Calculated properties

When γ-TiAl (P4/mmm) (+2.4% biaxial strain in the (100) plane) is calculated with MEAM (force field) (remark: without LO-TO splitting), the ω_max(Γ) is 362 cm^-1.
When In5Ga3Te3Se5 (Cm, No. 8) is calculated with SevenNet-l3i5+D3(BJ) (machine-learned potential) (remark: without LO-TO splitting), the ω_max(Γ) is 257 cm^-1.